Computed values

Compound, Space group, System, Method, Remark, Electron affinity [eV], experiment
cesium selenide Cs2Se3, Cmc2_1, "(100) facet, 16.2 Å film", PW91, -, 3.6, -
Al5PAs4, R3m, "(11-20) surface, 4.0 Å film", HSE03, -, 3.6, -
BiSbTe3, P2_1/m, "2D slab, 1 layer", r2SCAN+D3(BJ), -, 4.1, -
Al4AsSb3, R3m, "(11-20) surface, 4.3 Å film", r²SCAN, -, 3.6, -
YAlO3 (yttrium orthoaluminate), R-3c, "(11-20) facet, 10.5 Å film", HSE06@PBE, -, 2.0, -
ordered Hf0.5Ti0.5O2(100) surface, I-4m2, 3.9 Å film, GGA-PBE, -, 3.5, -
tetragonal hafnia(100) surface, -, 7.2 Å film, r²SCAN, -, 1.9, HfO2 (phase not stated): electron affinity 2.7 eV
SSe5Sn3, R3, "2D slab, 2 layers", PBE+D3(BJ), doubtful, 5.3, -
SnF2, Fm-3m, "(111) surface, 13.4 Å film", GGA-PBEsol, doubtful, 2.1, -
ordered GaTe0.5Se0.5, R3m, "2D slab, 2 layers", revPBE+D3(BJ), doubtful, 3.7, -
SSeSn, P3m1, "2D slab, 5 layers", r2SCAN+rVV10, doubtful, 5.6, -
Ga2AlP2As, P3m1, "(11-20) surface, 7.9 Å film", r²SCAN, -, 4.1, -
GaSe (gallium(II) selenide), -, 2D slab, PBE+D3, -, 3.9, -
GaAlB2N4, P3m1, "(11-20) surface, 7.2 Å film", LDA, -, 3.2, -
yttrium bismuth iodide YBiI6, R3, "2D slab, 2 layers", HSE06@PBE, -, 3.2, -
Bi2GeTe4, R-3m, "2D slab, 1 layer", LDA, -, 4.3, -